At the PBEsol ΔSCF on r²SCAN+rVV10 geometries level, an N atom (in C10H31N5Ta; bonded to H, 2 C and Ta; donating an H bond to O) of reacted Ta(NMe2)5 (turned into C10H31N5Ta (with H from the slab, on O)) on a-Al$_{2}$O$_{3}$ with OH coverage of 7.2 nm⁻² (coverage 0.45 per nm²) (remark: its lab check passed, but had no case like this; one small patch, and a learned potential made the glass; the surface is metastable, as it has a lower form; other products may be lower) shows a N 1s core-level binding energy (CLBE, from the surface's pre-adsorption vacuum level, aligned to one measured peak) of 404.55 eV.

According to TASK, a Si dangling bond (backed by three N) with added O near the interface of SiO2 on Si3N4 (2.0 Å into the amorphous Si3N4 from interface 1) (remark: one site in one model; the glass itself may hold the carrier; a lower structure may be missing; the defect moves or rebonds away from this site; the same calculation in HSE06 missed its lab check) has an E$_{t}$ − E$_{v}$ (0/-1), a-Si$_{3}$N$_{4}$ of 0.45 eV.

At the LAK on r²SCAN geometries level, an O atom (bonded to 2 Ga and 1 Zn; to 2 Ga and 2 Zn without the defect; 3.21 Å from the defect) at an O vacancy (charge +2; the missing O was bonded to 1 In, 2 Ga and 1 Zn; nearest metals Ga at 1.9 Å, Ga at 2.2 Å, Zn at 2.3 Å, In at 2.7 Å and Ga at 3.0 Å) in a-InGaZnO (In:Ga:Zn = 2:3:1) (remark: such values missed their lab check; a learned potential made the glass) shows a nuclear quadrupole coupling constant C_Q of ¹⁷O of 5.83 MHz.

According to rev-vdW-DF2//r²SCAN+rVV10, the removal of one surface atom as AlF(g) on Al(111) surface carrying 29.0 adsorbed fluorine atoms per nm², with no termination before adsorption (0.83 nm² cell) (remark: not checked against measurements; a rebuilt layer, which a real surface needn't reach; an upper bound) has an E$_{removal}$ (easiest site found, any ligands from the surface) of 4.17 eV.

At the RPBE on rescaled r²SCAN geometries level, a free-standing 0.94 nm diameter [111] nanowire of W [Im-3m] (12 atoms per repeat, 300 K, current along the wire) (remark: not checked against measurements) shows a ballistic conductance at E − E$_{F}$ = -0.2 eV of 9.04 G₀, a ballistic conductance at E − E$_{F}$ = -0.1 eV of 11.6 G₀, a ballistic conductance at E − E$_{F}$ = +0.1 eV of 10.8 G₀ and a ballistic conductance at E − E$_{F}$ = +0.2 eV of 12.4 G₀.

According to harmonic transition-state theory on RPBE//rev-vdW-DF2, the reaction Ni(acac)2* → Ni(acac)* + acac* on Al/Ni-terminated NiAl(110) precovered with 2.4 CH3 per nm² (1.64 nm² cell, acac: acetylacetonate) (remark: only an estimate, as no saddle converged; may be too fast, as any rise to the separated fragments isn't counted; the reactant is unbound in this method, so this means little) has a log10(k$_{f}$/s⁻¹) at 200 °C of 2.0, a log10(k$_{f}$/s⁻¹) at 300 °C of 3.9 and a log10(k$_{f}$/s⁻¹) at 400 °C of 5.2.

At the DFT (r2SCAN) level, a defect pair of an interstitial hydrogen atom and a fluorine-on-sulfur substitution in molybdenite (MoS$_{2}$) [P6$_{3}$/mmc] (2H polytype, at the measured lattice, charge 0, Cs symmetry, local vibrational mode: the 2nd highest of 3) shows a mode frequency (harmonic) of 820 cm-1 and a harmonic wavenumber with deuterium substituted for the hydrogen atom of the defect of 601 cm-1.

At the r²SCAN+rVV10 level, the Ag(111) surface carrying 10.4 adsorbed iodine atoms per nm², with no termination before adsorption (0.86 nm² cell) (remark: a rebuilt layer, which a real surface needn't reach; from a provisional projection) shows a ⟨ICOHP⟩ of intact Ag–Ag back bonds prior to surface modification (lifted surface Ag bearing 4 added I) of -0.67 eV and a bond-averaged ICOHP of the back bonds to Ag left intact by the modification (modified surface, outwardly displaced surface Ag bound to 4 added I) of -0.44 eV.

According to hybrid DFT (HSE06), polar orthorhombic (Pca21) HfO$_{2}$ with 75% Zr on the cation sites, the dopants filling adjacent cation planes in turn, normal to the a axis (stress-free, Zr24Hf8O64 cell) (remark: not checked against measurements) has a polycrystalline bulk modulus in the Hill approximation of 213 GPa and a Hill average of the shear modulus, μ$_{H}$ of 112 GPa.

According to harmonic transition-state theory on RPBE//rev-vdW-DF2, H loss from SiH$_{4}$* to give SiH$_{3}$* and H* on the Si-terminated (111) facet of C54-type TiSi$_{2}$ already carrying 8.8 Si adatoms per nm² (1.36 nm² cell) (remark: the reactant is unbound in this method, so this means little) has a log10(k$_{f}$/s⁻¹) at 200 °C of 1.7, a log10(k$_{f}$/s⁻¹) at 300 °C of 3.4 and a log10(k$_{f}$/s⁻¹) at 400 °C of 4.6.

At the HSE06 on r²SCAN geometries level, an O atom (neighbours Ga at 1.90 Å (which has 4 O), Zn at 1.95 Å (3 O), Zn at 2.03 Å (4 O), Zn at 2.14 Å (4 O); 3.86 Å from the defect) at an O vacancy holding one H (charge 0; as H on metal; the missing O was bonded to 2 Ga and 1 Zn; nearest metals Ga at 1.6 Å, Ga at 1.9 Å, Zn at 2.5 Å, Zn at 3.0 Å and Zn at 3.3 Å) in gallium zinc oxide (amorphous, 1 Ga per 1 Zn) (remark: a learned potential made the glass; this form is never the stable one in HSE06) shows a l = 0 component of the spin population in the atom's PAW augmentation sphere of 0.003 electrons and an on-site p spin magnetisation within the PAW radius of 0.040 electrons.

At the RPBE ΔSCF on r²SCAN+rVV10 geometries level, an N atom (in C6H6N; bonded to H and C, and to 2 Cu of the surface) of the adsorbed product of the step aniline → NHPh* + H* (aniline dissociates at a bond to H) on pristine copper (111) substrate (coverage 1.14 per nm²) (remark: not checked against measurements; the product may have lower forms) shows a core-level N 1s binding-energy shift (relative to N bonded to 2 H and C in gaseous aniline, after adding the adsorbate-free surface's work function) of -2.71 eV.